* gas-phase reaction Ga(tfac) → Ga + tfac, tfac: trifluoroacetylacetonato: CCSD(T)//PBE0-D3(BJ) (remark: not checked against measurements) bond dissociation enthalpy, ΔH_298 422.8 kJ/mol
* two-atom system of uncharged Sr and Nb in free space, lowest electronic state found, relative to the separate atoms: scalar-relativistic ωB97M-V (remark: not checked against measurements) V(r = 0.7 Å) 771.0 eV, V(r = 0.8 Å) 486.3 eV, V(r = 0.9 Å) 312.4 eV, V(r = 1 Å) 202.6 eV, V(r = 1.1 Å) 132.5 eV, V(r = 1.2 Å) 86.99 eV
* gaseous Os(PF3)3: r2SCAN-D4//PBE0-D3(BJ) (remark: a ground state's spin is unsure) relative energy of the triplet state (singlet = 0) 13.0 kJ/mol
* reaction of adsorbed hfac with adsorbed CH₃OH to give adsorbed Hhfac and adsorbed CH₃O on Rh(211), Hhfac: hexafluoroacetylacetone (enol), hfac: hexafluoroacetylacetonate: optB88-vdW//rev-vdW-DF2 (remark: the same calculation in rev-vdW-DF2 missed its lab check) E_act vs. separately adsorbed reactants 0.27 eV
* HfZrO4 (space group Cmmm), F on O's site, on the 4g site with 1 Hf + 2 Zr neighbours at a mean 2.10 Å: HSE06 (remark: a lower state may be missing; a charge may not be stable; the host's gap may be too narrow; this method missed its lab check) (+1/0) charge transition level above the VBM 5.11 eV, (+1/0) charge transition level below the CBM 0.21 eV
* the aqueous cleavage of the Si-N bond of Si(SiH3)(NH2)2-NHSiH3 (a cluster model of silicon-rich nitride) by water, 3 further explicit waters, in pure water, associative path: PBE0-D3(BJ)/SMD//B3LYP-D4 (remark: this method missed its lab check; in ωB97M-V/SMD it lies below a neighboring minimum, so is no barrier from that side) free energy of the third activated complex (H transfer) relative to the sum of the individual reactant free energies at 25 °C 21.5 kJ/mol
* amorphous Ga-Zn oxide (Ga:Zn = 5:1), Ga atom (neighbours O at 1.85, 1.88 and 1.90 Å; nearest metal Ga at 2.97 Å; 1.68 Å from the defect) with the most spin in its sphere at an O vacancy (charge +1; the missing O was bonded to 3 Ga; nearest metals Ga at 1.7 Å, Ga at 1.8 Å, Ga at 2.3 Å, Ga at 3.4 Å and Ga at 3.4 Å): LAK on r2SCAN geometries (remark: not checked against measurements; a learned potential made the glass; the isotropic part lacks core polarization; this form is never the stable one in HSE06) ⁶⁹Ga isotropic hyperfine coupling constant 2120 MHz, smallest-magnitude ⁶⁹Ga A-tensor principal value 2046 MHz, ⁶⁹Ga HFC tensor principal value of intermediate magnitude 2048 MHz, largest-magnitude principal value of the ⁶⁹Ga hyperfine tensor 2264 MHz
* AsB (space group F4̄3m), γ-line for a rigid shift of 1/6[112̄] on the (111) plane, in the glide set, with 2×10²⁰ free electrons per cm³: r²SCAN Burgers vector magnitude of the slip 1.953 angstrom
* a-InGaZnO₄ with a surface OH coverage of 6.9 per nm², reaction O-H* + Hf(NMe2)4 → O-Hf(NMe2)3* + HNMe2 (Hf(NMe2)4 = tetrakis(dimethylamido)hafnium), 1.16 nm² cell: r2SCAN+rVV10 (remark: one patch of a glass that a learned potential made; the slab has a lower form) partial charge of the reacting O atom at the transition state from Bader analysis -1.31 e, partial charge of the reacting H atom at the transition state from Bader analysis 0.57 e, partial charge of the reacting Hf atom at the transition state from Bader analysis 2.55 e, partial charge of the reacting N atom at the transition state from Bader analysis -1.23 e
* gaseous Co(tfac)2, tfac: trifluoroacetylacetonato: PBE0-D3(BJ) dipole moment 4.14 D, highest occupied molecular orbital (HOMO) energy -7.36 eV, theoretical energy difference between the LUMO and the HOMO 5.18 eV, ZPE 474.2 kJ/mol, S⦵(298 K) 656 J/(mol K), harmonic frequency of the strongest IR band 1663 cm^-1
* iPrOH adsorbed on fluorinated α-Al2O3(0001), with 15.3 bridging F per nm², coverage 0.73 per nm², intact: r2SCAN+rVV10 (remark: not checked against measurements) adsorption energy (negative if bound) -0.34 eV
* gas-phase dissociative electron attachment e⁻ + SiPh(OMe) → SiPh + OCH3⁻: ωB97M-V//ωB97X-D3(BJ) (remark: not checked against measurements) thermochemical threshold at 0 K 3.24 eV
* Ti(CH₂)(CH₃)/TiN(100) with mixed N/Ti termination: rev-vdW-DF2 shortest adsorbate-to-substrate Ti–N bond distance 1.91 angstrom, shortest Ti(adsorbate)–Ti(surface) bond length 2.86 angstrom, shortest adsorbate-to-substrate C–Ti bond distance 2.30 angstrom, largest Ti-C bond length inside the adsorbate 2.12 angstrom, largest C-H bond length inside the adsorbate 1.15 angstrom, intramolecular Ti–H bond length of the adsorbed species 2.07 angstrom
* gas-phase dissociation CF3O⁺ (much stretched) → COF2⁺ + F, parent molecule: trifluoromethoxy radical: ωB97M-V//ωB97X-D3(BJ) (remark: not checked against measurements; DFT may falsely share the charge between the ion's pieces) E_diss at 0 K 1.12 eV
* 3C-CSi (space group F4̄3m), V_Si-V_C, 3C polytype, charge -1, spin 1/2, about Cs symmetry, nucleus: C with 4 Si at 1.88 to 1.91 Å, 2.94 Å from the atom with the most spin: DD-PBE0 on HSE06 geometries isotropic ¹³C hyperfine coupling constant 14.3 MHz, axial component b of the carbon-13 hyperfine tensor (A∥ = a + 2b) 3.34 MHz, spin-up minus spin-down electron count in the atom's Voronoi cell 0.031 electrons
* H atom transfer from adsorbed SiHI₂ to the Si-terminated CoSi₂(111) surface, leaving SiI₂*: harmonic transition-state theory on r2SCAN+rVV10//rev-vdW-DF2 (remark: the same calculation in rev-vdW-DF2 missed its lab check on barriers) log10 k_fwd (s⁻¹) at 200 °C 10.6, log10 k_fwd (s⁻¹) at 300 °C 11.0, log10 k_fwd (s⁻¹) at 400 °C 11.3, log10(k_rev/s⁻¹) at 300 °C, per site at unit coverages 7.5
* two-atom system of uncharged Ag and I in free space, lowest electronic state found, head-on collision, by centre-of-mass energy: scalar-relativistic CCSD(T) (remark: not checked against measurements) turning-point distance for a collision energy of 1 eV 1.973 angstrom, turning-point distance for a collision energy of 3 eV 1.887 angstrom, turning-point distance for a collision energy of 10 eV 1.712 angstrom, turning-point distance for a collision energy of 30 eV 1.493 angstrom, turning-point distance for a collision energy of 100 eV 1.228 angstrom
* clean Cu(110) surface after uptake of 1.4 Cl atoms/nm², 0.72 nm² cell: r2SCAN+rVV10 avg. Bader partial charge, added Cl on 2 Cu -0.57 e, r(Cl-Cu), average bond length for added Cl atoms bonded to 2 Cu 2.239 angstrom
* pristine β-Ga₂O₃(010), reaction GaCl3(NH3)* + NH3(g) → GaCl3(NH3)2* at a top Ga atom (originally bonded to 3 O), 1.37 nm² cell: HSE06-D3(BJ)//r2SCAN+rVV10 (remark: not checked against measurements; a state may be metastable; the surface is metastable, as it has a lower form) reaction energy of ligand uptake -0.97 eV
* gas-phase electron-impact dissociative ionization e + WCl₅(AsH₃) → WCl₄(AsH₃)⁺ + Cl + 2e: PBE0-D3(BJ)//ωB97X-D3(BJ) (remark: not checked against measurements) thermochemical threshold at 0 K 10.35 eV
* amorphous oxide with a metal composition of In:Ga:Zn = 1:3:2, O atom (bonded to 2 Ga and 1 Zn; 2.87 Å from the defect) at interstitial H (charge -1; as a hydroxyl; nearest metals Ga at 2.4 Å, Zn at 2.5 Å, Zn at 2.5 Å, Zn at 2.7 Å and Ga at 2.7 Å): HSE06 on r2SCAN geometries (remark: such values missed their lab check; a learned potential made the glass; metals trap two of the electrons, and in HSE06 such forms are almost never as stable as charge +1; includes a lasting rearrangement of the glass) ¹⁷O NMR quadrupolar coupling parameter C_Q 4.95 MHz
* short-circuited V(110)/HfO₂(001)/V(110) capacitor with a polar Pca2_1 film, 8 cation planes thick, bcc V strained to fit the film, abrupt single-domain model, polarization counted from cubic fluorite: r2SCAN+rVV10 (remark: not checked against measurements) min. principal electrode strain for lattice matching to the film (tensile > 0) 1.2 %, highest eigenvalue of the in-plane strain tensor of the electrode matched to the film (tension positive) 3.0 %
* gas-phase electron-impact dissociative ionization e + SnH₂(CO) → SnH(CO)⁺ + H + 2e: ωB97M-V//ωB97X-D3(BJ) (remark: not checked against measurements) thermochemical threshold at 0 K 9.59 eV
* a-InZnO (In:Zn = 5:1), O atom (bonded to 3 In at 2.05 to 2.17 Å), defect-free, quenched sample 2: LAK on r2SCAN geometries (remark: such values missed their lab check; a learned potential made the glass) ¹⁷O NMR quadrupolar coupling parameter C_Q 4.81 MHz
* the aqueous cleavage of the Si-H bond of Si-H on the dimer of a nine-atom cage cut from Si(100) and capped with H (a cluster model of silicon) by F⁻, 3 further explicit waters, etchant at 1 mol/L, associative path: LC-ωPBE-D3(BJ)/SMD//B3LYP-D4 (remark: this method missed its lab check) reactant-complex free energy at 25 °C, referenced to the free reactants 31.2 kJ/mol, ΔG_TS1 vs. isolated reactants (Si–O bond making plus 2 H transfers, T = 25 °C) 110.1 kJ/mol, Gibbs free energy at 25 °C of adduct intermediate Int1 referenced to the infinitely separated reactants 111.0 kJ/mol, Gibbs energy of the second transition state relative to the separated reactants (Si-F forms, Si-O breaks and 3 H transfers, 25 °C) 166.4 kJ/mol, Gibbs free energy change from the separated reactants to the second intermediate, an adduct, at 25 °C 61.8 kJ/mol, Gibbs energy of the third transition state relative to the separated reactants (Si-H breaks and H transfer, 25 °C) 146.9 kJ/mol
* gaseous Al(iPr)Cl2⁻, doublet, anion of: dichloro(isopropyl)aluminium: ωB97X-D3(BJ) Al partial atomic charge (Hirshfeld) 0.11 e, net Hirshfeld charge on the isopropyl fragment -0.38 e, per-atom Cl Hirshfeld charge -0.37 e, Hirshfeld spin on Al 0.74, Hirshfeld spin population on the isopropyl ligand 0.12, per-atom Cl Hirshfeld spin population 0.07
* alpha-quartz O₂Si (space group P3₂21), Mg_Si-B_Si, charge -2, spin 1/2, about C1 symmetry, nucleus: B with 4 O at 1.44 to 1.47 Å, part of the defect, 1.47 Å from the atom with the most spin: r2SCAN on HSE06 geometries (remark: in a test radical the isotropic part was over 25% off the all-electron value) isotropic component of the boron-11 hyperfine interaction -23.3 MHz, ¹¹B anisotropic hyperfine constant b (A∥ = a + 2b) 3.62 MHz
* bare Ru(0001), reaction SiMe2(nOct)(NMe2) → C12H28NSi* + H* (by C-H scission; SiMe2(nOct)(NMe2) = (dimethylamino)dimethyl(octyl)silane), 1.57 nm² cell: r2SCAN+rVV10 (remark: not checked against measurements) ΔE, separated reactants → adsorbed products, annealed surface -2.94 eV
* O vacancy with 2 N replacing 2 neighboring O near the a-SiO₂/a-InGaZnO₄ interface (model 2), 1.2 Å into the amorphous InGaZnO4 from interface 1: HSE06 (remark: one site in one model; a metastable level; the glass itself may hold the carrier; includes a wider rearrangement of the stack; this method missed its lab check) (+2/+1) charge transition level above the VBM of amorphous InGaZnO₄ 0.23 eV
* beta-N₄Si₃, Se_N, in its lowest form at each charge: HSE06 (remark: not checked against measurements) ΔEf (q = +1, EF = E_VBM) at a hydrostatic volume change ΔV/V0 = -1.5% 276 meV, ΔEf (q = +1, EF = E_VBM) at a hydrostatic volume change ΔV/V0 = +1.5% -274 meV, formation enthalpy change of the defect in charge state +1 with -2% equibiaxial strain in the (001) plane, Fermi energy at the valence-band edge 532 meV, formation enthalpy change of the defect in charge state +1 with +2% equibiaxial strain in the (001) plane, Fermi energy at the valence-band edge -540 meV, formation enthalpy change of the defect in charge state +1 with uniaxial loading along [100] to -1% strain, preferred orientation, Fermi energy at the valence-band edge -4 meV, formation enthalpy change of the defect in charge state +1 with uniaxial loading along [100] to +1% strain, preferred orientation, Fermi energy at the valence-band edge -193 meV
* AlN(0001), with OH on three in four of the top Al atoms and H2O on the rest: HSE06//r2SCAN+rVV10 (remark: the slab has an unscreened polarization field; this level lies at the slab's back; the surface is metastable, as it has a lower form; a thin slab's edges, which may be those of its other face) conduction band minimum relative to the vacuum level -3.51 eV
* two-atom system of uncharged Na and Cs in free space, lowest electronic state found, the interaction energy over the bare nuclei's repulsion: scalar-relativistic r2SCAN (remark: not checked against measurements; the basis may hold a barely bound electron too tightly) interatomic screening function at 0.35 Å separation 0.121